LDA predicts that rock-salt hafnium mononitride (Fm-3m, No. 225) has an energy of formation of -2.15 eV per atom. Experiment gives it a formation enthalpy of -369 kJ/mol (cubic, 298 K). LDA predicts that Ba2PtNiSb2 (P-6m2) has an energy of formation of -0.73 eV per atom. r2SCAN predicts that NbPb2O4 (I4/mmm, No. 139) has an energy of formation of -1.83 eV per atom. SevenNet-0 (machine-learned potential) predicts that lead monoxide (P6_3mc, No. 186) (remark: doubtful: it includes the strain energy of another functional's geometry) has an energy of formation of -0.97 eV per atom. In the lab, PbO (red, P4/nmm) shows a formation enthalpy of -52.4 kcal/mol, or -1.14 eV/atom (298 K).